First-principles data

## amorphous oxide with a metal composition of In:Ga:Zn = 2:1:2, In atom (bonded to 5 O; to 4 O without the defect; 2.72 Å from the defect) at interstitial H (charge +1; as a hydroxyl; nearest metals Zn at 2.5 Å, Ga at 2.5 Å, Zn at 2.5 Å, In at 2.7 Å and In at 2.7 Å)
r²SCAN results
remark: such values missed their lab check, which had only other elements; a learned potential made the glass; includes a lasting rearrangement of the glass
¹¹⁵In quadrupolar coupling constant C_Q: 234 MHz
quadrupolar asymmetry: 0.80

## amorphous oxide with a metal composition of In:Ga:Zn = 10:1:1, In atom (with a share of the trapped electrons; neighbours O at 2.09, 2.13, 2.20 and 2.20 Å; nearest metal In at 2.88 Å; 2.76 Å from the defect) at interstitial H (charge -1; as a hydroxyl; nearest metals In at 2.7 Å, In at 2.8 Å, In at 2.8 Å, In at 3.0 Å and In at 3.0 Å)
r²SCAN results
remark: such values missed their lab check, which had only other elements; a learned potential made the glass; metals trap two of the electrons, and in HSE06 such forms are almost never as stable as charge +1; includes a lasting rearrangement of the glass
¹¹⁵In quadrupolar coupling constant C_Q: 219 MHz
quadrupolar asymmetry: 0.78

## a-InGaO (In:Ga = 2:1), In atom (with a share of the trapped electrons; neighbours O at 2.05, 2.20, 2.28 and 2.52 Å; nearest metal In at 2.97 Å; 1.61 Å from the defect) at an O vacancy with one H 4.1 Å away (charge -1; as H on metal; the missing O was bonded to 1 In and 2 Ga; the metals nearest to the vacant site are In at 1.6 Å, In at 1.6 Å, In at 2.9 Å, In at 3.2 Å and Ga at 3.5 Å)
r²SCAN results
remark: such values missed their lab check, which had only other elements; a learned potential made the glass; metals trap two of the electrons, and in HSE06 such forms are almost never as stable as charge +1
¹¹⁵In quadrupolar coupling constant C_Q: -415 MHz
quadrupolar asymmetry: 0.51

## a-InZnO (In:Zn = 5:1), In atom (bonded to 5 O at 2.06 to 2.30 Å) (the higher in coupling of 2 such), defect-free, melt-quenched sample 5
r²SCAN results
remark: such values missed their lab check, which had only other elements; a learned potential made the glass
¹¹⁵In quadrupolar coupling constant C_Q: 216 MHz
quadrupolar asymmetry: 0.66

## amorphous In-Ga-Zn oxide (In:Ga:Zn = 1:1:4), In atom (with a share of the trapped electrons; neighbours O at 2.14, 2.22, 2.23 and 2.26 Å; nearest metal Zn at 2.63 Å; 4.28 Å from the defect) at interstitial H (charge -1; as a hydroxyl; nearest metals Zn at 2.3 Å, Zn at 2.7 Å, Zn at 2.7 Å, Ga at 2.8 Å and In at 2.8 Å)
HSE06 on r²SCAN geometries results
remark: such values missed their lab check, which had only other elements; a learned potential made the glass; metals trap two of the electrons, and in HSE06 such forms are almost never as stable as charge +1; includes a lasting rearrangement of the glass
¹¹⁵In quadrupolar coupling constant C_Q: -280 MHz
quadrupolar asymmetry: 0.44

## amorphous In-Ga-Zn oxide (In:Ga:Zn = 3:1:1), In atom (bonded to 5 O; 3.54 Å from the defect) at an O vacancy (charge +2; the missing O was bonded to 3 In; nearest metals In at 2.2 Å, In at 2.5 Å, In at 3.1 Å, Ga at 3.5 Å and In at 3.5 Å)
HSE06 on r²SCAN geometries results
remark: such values missed their lab check, which had only other elements; a learned potential made the glass
¹¹⁵In quadrupolar coupling constant C_Q: -193 MHz

## amorphous In-Ga-Zn oxide (In:Ga:Zn = 2:1:3), In atom (bonded to 5 O and 1 H; to 6 O without the defect; 2.09 Å from the defect) at an O vacancy holding two H (charge +2; as one H on metal and a hydroxyl; the missing O was bonded to 4 In; nearest metals In at 2.2 Å, In at 2.2 Å, In at 2.5 Å, Zn at 3.0 Å and In at 3.1 Å)
LAK on r²SCAN geometries results
remark: such values missed their lab check, which had only other elements; a learned potential made the glass; includes a lasting rearrangement of the glass
¹¹⁵In quadrupolar coupling constant C_Q: -159 MHz

## a-InZnO (In:Zn = 1:5), In atom (bonded to 4 O and 1 H; to 5 O without the defect; 1.89 Å from the defect) at an O vacancy with one H 2.6 Å away (charge +1; as H on metal; the missing O was bonded to 1 In and 3 Zn; the metals nearest to the vacant site are Zn at 2.4 Å, Zn at 2.6 Å, Zn at 2.7 Å, In at 2.9 Å and Zn at 3.1 Å)
HSE06 on r²SCAN geometries results
remark: such values missed their lab check, which had only other elements; a learned potential made the glass; includes a lasting rearrangement of the glass
¹¹⁵In quadrupolar coupling constant C_Q: 211 MHz

## a-InGaO (In:Ga = 3:1), In atom (bonded to 6 O; 3.90 Å from the defect) at an O vacancy (charge 0; the missing O was bonded to 4 In; nearest metals In at 1.7 Å, In at 2.2 Å, In at 2.4 Å, In at 2.8 Å and In at 3.3 Å)
HSE06 on r²SCAN geometries results
remark: such values missed their lab check, which had only other elements; a learned potential made the glass; it may ionize in a larger cell
¹¹⁵In quadrupolar coupling constant C_Q: -196 MHz

## amorphous oxide with a metal composition of In:Ga:Zn = 4:1:1, In atom (with a share of the trapped electrons; neighbours O at 2.18, 2.19, 2.23 and 2.56 Å; nearest metal In at 2.95 Å; 1.73 Å from the defect) at an O vacancy with one H 3.5 Å away (charge -1; as H on metal; the missing O was bonded to 2 In and 1 Ga; the metals nearest to the vacant site are In at 1.7 Å, In at 1.8 Å, In at 2.1 Å, In at 3.0 Å and In at 3.6 Å)
HSE06 on r²SCAN geometries results
remark: such values missed their lab check, which had only other elements; a learned potential made the glass; it may ionize in a larger cell; metals trap two of the electrons, and in HSE06 such forms are almost never as stable as charge +1
¹¹⁵In quadrupolar coupling constant C_Q: 200 MHz
quadrupolar asymmetry: 0.64

## a-InGaO (In:Ga = 1:2), In atom (bonded to 6 O at 2.02 to 2.39 Å), defect-free, melt-quenched sample 5
HSE06 on r²SCAN geometries results
remark: such values missed their lab check, which had only other elements; a learned potential made the glass; the sign means little, as η is near 1
¹¹⁵In quadrupolar coupling constant C_Q: -330 MHz

## In2O3 (amorphous), In atom (bonded to 5 O; 2.66 Å from the defect) at an O vacancy (charge +2; the missing O was bonded to 4 In; nearest metals In at 2.5 Å, In at 2.5 Å, In at 2.5 Å, In at 2.7 Å and In at 3.5 Å)
r²SCAN results
remark: such values missed their lab check, which had only other elements; a learned potential made the glass; the sign means little, as η is near 1
¹¹⁵In quadrupolar coupling constant C_Q: -266 MHz
quadrupolar asymmetry: 0.99

## a-InGaO (In:Ga = 1:1), In atom (bonded to 6 O; 3.98 Å from the defect) at an O vacancy holding two H (charge +2; as one H on metal and a hydroxyl; the missing O was bonded to 3 Ga; nearest metals Ga at 1.9 Å, Ga at 2.0 Å, Ga at 2.4 Å, In at 3.3 Å and Ga at 3.3 Å)
r²SCAN results
remark: such values missed their lab check, which had only other elements; a learned potential made the glass
¹¹⁵In quadrupolar coupling constant C_Q: 115 MHz
quadrupolar asymmetry: 0.21

## amorphous oxide with a metal composition of In:Ga:Zn = 3:2:1, In atom (bonded to 6 O; 3.15 Å from the defect) at interstitial H (charge -1; as H on metal; nearest metals In at 1.8 Å, In at 1.9 Å, Zn at 3.0 Å, In at 3.2 Å and Ga at 3.2 Å)
r²SCAN results
remark: such values missed their lab check, which had only other elements; a learned potential made the glass; usually not the lowest form at this charge; includes a lasting rearrangement of the glass
¹¹⁵In quadrupolar coupling constant C_Q: 147 MHz
quadrupolar asymmetry: 0.73

## a-InZnO (In:Zn = 1:2), In atom (bonded to 5 O; 2.93 Å from the defect) at interstitial H (charge +1; as a hydroxyl; nearest metals Zn at 2.4 Å, Zn at 2.5 Å, Zn at 2.5 Å, In at 2.6 Å and Zn at 2.6 Å)
HSE06 on r²SCAN geometries results
remark: such values missed their lab check, which had only other elements; a learned potential made the glass
¹¹⁵In quadrupolar coupling constant C_Q: 259 MHz

## amorphous oxide with a metal composition of In:Ga:Zn = 2:3:1, In atom (bonded to 5 O; 2.74 Å from the defect) at interstitial H (charge +1; as a hydroxyl; nearest metals Ga at 2.6 Å, Zn at 2.6 Å, In at 2.7 Å, In at 2.7 Å and In at 2.7 Å)
r²SCAN results
remark: such values missed their lab check, which had only other elements; a learned potential made the glass; the structure isn't a minimum in HSE06; includes a lasting rearrangement of the glass
¹¹⁵In quadrupolar coupling constant C_Q: 235 MHz
quadrupolar asymmetry: 0.68

## amorphous oxide with a metal composition of In:Ga:Zn = 1:1:2, In atom (with a share of the trapped electrons; neighbours O at 2.16, 2.18, 2.19 and 2.38 Å; nearest metal In at 2.86 Å; 2.07 Å from the defect) at an O vacancy with one H 3.1 Å away (charge -1; as H on metal; the missing O was bonded to 1 In, 1 Ga and 2 Zn; the metals nearest to the vacant site are In at 1.7 Å, In at 2.1 Å, Zn at 2.2 Å, Ga at 2.7 Å and Zn at 3.2 Å)
HSE06 on r²SCAN geometries results
remark: such values missed their lab check, which had only other elements; a learned potential made the glass; metals trap two of the electrons, and in HSE06 such forms are almost never as stable as charge +1; includes a lasting rearrangement of the glass
¹¹⁵In quadrupolar coupling constant C_Q: -268 MHz
quadrupolar asymmetry: 0.72

## amorphous oxide with a metal composition of In:Ga:Zn = 2:1:1, In atom (neighbours O at 2.12, 2.14, 2.15, 2.26 and 2.29 Å; H at 1.87 Å; nearest metal Zn at 2.86 Å; 1.87 Å from the defect) at an O vacancy holding one H (charge -1; as H on metal; the missing O was bonded to 3 In and 1 Zn; nearest metals In at 1.8 Å, In at 2.1 Å, Zn at 2.2 Å, In at 2.3 Å and Ga at 3.2 Å)
HSE06 on r²SCAN geometries results
remark: such values missed their lab check, which had only other elements; a learned potential made the glass; it may ionize in a larger cell; metals trap two of the electrons, and in HSE06 such forms are almost never as stable as charge +1
¹¹⁵In quadrupolar coupling constant C_Q: 220 MHz
quadrupolar asymmetry: 0.22

## a-InZnO (In:Zn = 1:3), In atom (bonded to 5 O; 3.33 Å from the defect) (the lower in coupling of 2 such) at an O vacancy holding two H (charge 0; as two H on metals; the missing O was bonded to 1 In and 3 Zn; nearest metals In at 2.0 Å, Zn at 2.1 Å, Zn at 2.1 Å, Zn at 2.3 Å and In at 3.3 Å)
HSE06 on r²SCAN geometries results
remark: such values missed their lab check, which had only other elements; a learned potential made the glass
¹¹⁵In quadrupolar coupling constant C_Q: 110 MHz

## amorphous oxide with a metal composition of In:Ga:Zn = 5:1:3, In atom (bonded to 5 O; 3.82 Å from the defect) at an O vacancy holding two H (charge +2; as one H on metal and a hydroxyl; the missing O was bonded to 2 In and 2 Zn; nearest metals In at 1.9 Å, Zn at 2.1 Å, Zn at 2.2 Å, In at 2.6 Å and Zn at 3.7 Å)
HSE06 on r²SCAN geometries results
remark: such values missed their lab check, which had only other elements; a learned potential made the glass
¹¹⁵In quadrupolar coupling constant C_Q: 258 MHz

## a-InZnO (In:Zn = 2:1), In atom (bonded to 6 O at 2.05 to 2.50 Å), defect-free, melt-quenched sample 5
r²SCAN results
remark: such values missed their lab check, which had only other elements; a learned potential made the glass
¹¹⁵In quadrupolar coupling constant C_Q: 223 MHz
quadrupolar asymmetry: 0.86

## amorphous oxide with a metal composition of In:Ga:Zn = 1:4:1, In atom (bonded to 5 O; 3.41 Å from the defect) at interstitial H (charge -1; as a hydroxyl; nearest metals Ga at 2.4 Å, In at 2.7 Å, Ga at 3.0 Å, Ga at 3.3 Å and Ga at 3.4 Å)
LAK on r²SCAN geometries results
remark: such values missed their lab check, which had only other elements; a learned potential made the glass; metals trap two of the electrons, and in HSE06 such forms are almost never as stable as charge +1; includes a lasting rearrangement of the glass
¹¹⁵In quadrupolar coupling constant C_Q: 161 MHz

## amorphous oxide with a metal composition of In:Ga:Zn = 1:3:6, In atom (bonded to 4 O; 3.65 Å from the defect) at an O vacancy with one H 4.0 Å away (charge -1; as H on metal; the missing O was bonded to 2 Ga and 2 Zn; the metals nearest to the vacant site are Ga at 1.3 Å, Zn at 1.8 Å, Zn at 2.0 Å, Zn at 3.1 Å and Ga at 3.6 Å)
r²SCAN results
remark: such values missed their lab check, which had only other elements; a learned potential made the glass; metals trap two of the electrons, and in HSE06 such forms are almost never as stable as charge +1; includes a lasting rearrangement of the glass
¹¹⁵In quadrupolar coupling constant C_Q: -225 MHz
quadrupolar asymmetry: 0.81

## a-InZnO (In:Zn = 1:1), In atom (bonded to 6 O; 3.30 Å from the defect) at an O vacancy holding two H (charge +2; as one H on metal and a hydroxyl; the missing O was bonded to 3 In; nearest metals In at 1.9 Å, In at 2.3 Å, In at 2.7 Å, Zn at 3.3 Å and Zn at 3.4 Å)
HSE06 on r²SCAN geometries results
remark: such values missed their lab check, which had only other elements; a learned potential made the glass; includes a lasting rearrangement of the glass
¹¹⁵In quadrupolar coupling constant C_Q: 116 MHz